Within DFT (r2SCAN), the (112̄0) surface plane of AgCrS₂ [R3m, No. 160] (7.1 Å slab) is found to have an E_vac − E_VBM of 5.40 eV. Within DFT-PBE, SiCO₄ [Cc, No. 9] is found to have a Si–neighbour distance averaged over the 4 closest atoms of 1.645 Å. WRuO4 [P-421m] was studied in DFT-PBEsol, where its single-crystal elastic constant C44 equals 106.0 GPa. Within DFT (LDA), the (101) surface of CuAl2-type Ta2Ni [I4/mcm] (9.4 Å film) is found to have a vacuum work function of 4.53 eV.